Simulation summary

the step in which adsorbed AlH(CH3)2Cl and adsorbed Rh(CO)2 react to give adsorbed Al(CH3)2Cl and adsorbed RhH(CO)2 on Al/Rh-terminated RhAl(110) was studied in optB88-vdW//rev-vdW-DF2 (remark: the same calculation in rev-vdW-DF2 missed its lab check; a bond is so stretched that an adsorbate may be little more than its pieces; the saddle has no imaginary mode on a rigid slab; the barrier may be far too high, as the path may not begin at the reactant's lowest pose), where its E_a relative to separately adsorbed reactants equals 0.87 eV.
Within r2SCAN+rVV10//rev-vdW-DF2, c-[C(C(C)(CH3))CHCHC(CH2)CHCH]* + O* → c-[C(C(C)(CH3))CHCC(CH2)CHCH]* + OH* on Ru(0001) (remark: the same calculation in rev-vdW-DF2 missed its lab check) is found to have an E_a relative to separately adsorbed reactants of 1.89 eV.